First-principles data

When hexagonal Cr<sub>2</sub>IrN (P-6m2) is calculated with r2SCAN meta-GGA, the maximum on-site magnetic moment is 2.04 μB, the saturation magnetization is 0.00 T, the Fermi-level spin polarization magnitude is 0.0 % and the magnetic energy difference ΔE = E<sub>other</sub> − E<sub>FM</sub> (lowest-energy other order) is -281.2 meV per magnetic atom. When hexagonal Ta<sub>4</sub>VAs<sub>3</sub>P<sub>2</sub> (P6<sub>3</sub>/mmc) is calculated with r2SCAN meta-GGA, the maximum on-site magnetic moment is 1.55 μB, the saturation magnetization is 0.00 T, the Fermi-level spin polarization magnitude is 0.0 % and the magnetic energy difference ΔE = E<sub>other</sub> − E<sub>FM</sub> (lowest-energy other order) is -171 meV per magnetic atom.